Simulation summary

formula  case  method  remark  result
Mn solute at the (101̄2)[12̄10] STGB in hcp Ru  on Ru sites, solute coverage 1.46 atoms/nm²  r2SCAN + Landauer transport  this method missed its lab check on pure metals' clean boundaries; what a magnetic solute adds depends strongly on the functional; the functionals differ on the solute's moment; may not be converged  spin-resolved specific resistance (spin up) 1.07 fΩ m²; spin-down RA product 1.08 fΩ m²
Si(100)-(2×1), with one OH and one H on each dimer, and every OH on the same side of the row  reaction O-[C3H9Si]* + MoO2Cl2 → O-MoOCl2(O[C3H9Si])* at a full inhibitor layer of (dimethylamino)trimethylsilane (bound by SiMe3(NMe2) + H* → SiC3H9* + C2H7N; 3.4 per nm²), 1.18 nm² cell  optB88-vdW//r2SCAN+rVV10  not checked against measurements  transition-state energy referenced to the reactants at infinite separation 1.92 eV; activation barrier relative to the adsorbed state 2.36 eV; adsorbed-product state energy with respect to the isolated reactants 0.44 eV